Simulation summary

## Co2RhNiP2 (P-62m)
GGA-PBE results
magnetic moment: 0.14 μB/atom